DFT results

Br_S in a sheet of GaInSSe (1-in-9 replacement) was studied in SevenNet-l3i5 (machine-learned potential), where its substitutional energy equals -0.18 eV.
Within PBEsol, Ti2NF2Br in Pmmm is found to have a D(E) averaged from about 0.4 eV below to about 0.4 eV above E_F of 0.388 states/eV per atom, a modulus of rigidity (Hill average) of 65.84 GPa, a polycrystalline Young's modulus (Hill) of 166.4 GPa and a Poisson's ratio (Hill) of 0.264.